Calculated properties

compound	case	functional	remark	result
surface reaction SiClCH3(a) → CH3(a) + SiCl(a) on Si-terminated MnP-structured RhSi(011) (axes b < a < c)	-	rev-vdW-DF2	-	dTS(C-Si), breaking bond 2.22 Å; modulus of the imaginary harmonic frequency of the transition structure on a rigid slab 237 cm⁻¹; transition-state net Bader charge of the adsorbate 0.16 e; ΔZPE‡ (forward) -0.05 eV
reaction Ni(tmeda)Cl2* + SiI3* → Ni(tmeda)Cl* + SiClI3* on Si-terminated NiSi2(111)	tmeda: tetramethylethylenediamine	harmonic transition-state theory on r²SCAN+rVV10//rev-vdW-DF2	the same calculation in rev-vdW-DF2 missed its lab check on barriers; the path may rise further; only an estimate, as no saddle converged	log₁₀(k1/s⁻¹), forward step, per site with θ = 1 for each adsorbed reactant, T = 200 °C 1.2; log₁₀(k1/s⁻¹), forward step, per site with θ = 1 for each adsorbed reactant, T = 300 °C 3.1; log₁₀(k1/s⁻¹), forward step, per site with θ = 1 for each adsorbed reactant, T = 400 °C 4.4; log10 of the site-normalized backward rate constant in s⁻¹ at unit coverages, 300 °C 1.7
gas-phase reaction Si(CH3)2(N(CH3)2)2 + Si(NH2)(OSiH3)3 → Si(CH3)2(N(CH3)2)(NHSi(OSiH3)3) + HN(CH3)2	second reactant: a molecular model of an amino group on oxide; surface modeled: silicon oxynitride	PBE0-D3(BJ)//ωB97X-D3(BJ)	not checked against measurements	enthalpy of activation at 298 K (singlet pathway, from separated reactants) 97.9 kJ/mol
amorphous InGaZnO4 cooled from the melt at 270 K/ps	Zn atom (bonded to 3 O and 1 H; to 4 O without the defect; 1.79 Å from the defect) at an O vacancy holding one H (charge +1; as H on metal; the missing O was bonded to 1 In, 1 Ga and 2 Zn; nearest metals Ga at 1.9 Å, In at 2.2 Å, Zn at 2.3 Å, Zn at 2.5 Å and Zn at 3.6 Å)	HSE06 on r²SCAN geometries	such values missed their lab check; a learned potential made the glass; includes a lasting rearrangement of the glass	electric quadrupole interaction constant C_Q(⁶⁷Zn) -33.2 MHz
gas-phase ion-pair formation e⁻ + CoCp(CO)2 → CoCp(CO)⁻ + CO⁺ + e⁻	-	B2GP-PLYP-D3(BJ)//ωB97X-D3(BJ)	not checked against measurements; the double hybrid and the other functionals disagree	reaction threshold energy from thermochemistry at 0 K 16.25 eV
Al-substituted rutile TiO2 (16-f.u. supercell, 2 Al_Ti, 1 oxygen vacancy)	single-domain epitaxial (110) film at 0 K, biaxial strain of +2%, fixed cell, most stable of the arrangements tested, Cm phase, ideal rutile frame with a ≤ b	DFT (PBEsol)	the same calculation in r2SCAN+rVV10 missed its lab check; the rutile cell can't hold a distortion that may lower it; for one orientation of the dopants; the cell is polar, so this may be a frozen ferroelectric's response; undoped rutile TiO2 comes out much too soft	lowest eigenvalue of ε(0) 51.7; median eigenvalue of the static permittivity tensor εs 144; highest principal value of the static permittivity tensor 479
amorphous In-Ga-Zn oxide (In:Ga:Zn = 1:1:2)	O atom (bonded to 2 In, 1 Ga and 1 Zn at 1.85 to 2.38 Å), defect-free, quenched sample 5	r2SCAN meta-GGA	such values missed their lab check; a learned potential made the glass	oxygen-17 quadrupolar coupling C_Q 3.42 MHz; η (EFG) 0.32
gas-phase reaction Cr(CO)5(NCMe) → Cr(CO)5 + MeCN	NCMe: acetonitrile	a collision-limit estimate on ωB97M(2)//PBE0-D3(BJ)	not checked against measurements	log10 k∞ (s⁻¹), upper bound, 200 °C 2.7; log10 k∞ (s⁻¹), upper bound, 300 °C 5.5; log10 k∞ (s⁻¹), upper bound, 400 °C 7.4